DFT results

crystal	space group	functional	volume [Å³/atom]
SnNiLi	P4/nmm, no. 129	r2SCAN meta-GGA	18